DFT results

amorphous InGaZnO4 of low density (4.75 g/cm³), mean spectrum of 8 random O atoms, defect-free, quenched sample 1, 1 eV broadening, energy scale calibrated to ZnO's measured peak by LAK with a full core hole on r2SCAN geometries (remark: not checked against measurements; a learned potential made the glass) => cross-section at the top of the only O K-edge NEXAFS peak 0.89 Mb
a-SiO<sub>2</sub> in the dried state (surface concentration of free OH: 1.4/nm²) with Si sites that are strained and exposed, reaction SiHCl3 → SiCl3* + H*, 1.45 nm² supercell, gas pressure 10 Pa by transition-state theory on ωB97M-V//r2SCAN+rVV10 (remark: r2SCAN+rVV10 missed its lab check on sticking probabilities; one patch of a glass that a learned potential made; the slab has a lower form) => Arrhenius E<sub>a</sub> of the reaction from the adsorbed state at 250 °C 0.77 eV, lg(k/s⁻¹) for the reaction starting from the adsorbed state, 250 °C 4.2, log10(k<sub>rev</sub>/s⁻¹) at 250 °C -4.4, log10 of the forward turnover frequency in s⁻¹ at 250 °C, neglecting the reverse reaction -2.5